## SrZn2Cu3 (P6/mmm)
PET-OMAD-S (machine-learned potential) results
G_H: 33.72 GPa
VRH-averaged elastic modulus E: 88.47 GPa
elastic modulus C11: 109.9 GPa
elastic modulus C12: 52.15 GPa
elastic modulus C13: 60.57 GPa
elastic modulus C33: 148.9 GPa

## Ta6NbRu5Cu2 (Pm), neutral Cu-on-Ru antisite (site 5 of 5), 28-atom cell, from the pure elements
DFT-r2SCAN results
remark: doubtful: it includes the strain energy of another functional's geometry
formation energy: 1.3 eV

## ZrSSe, nanosheet
DFT-HSE06 results
calculated widest gap in the density of states around E_F: 1.579 eV
calculated electronic gap between occupied and empty levels: 1.579 eV

## GaSe, As substituting for Se in a sheet, 25% As
DFT-PBE results
remark: doubtful
work function Φ: 5.2 eV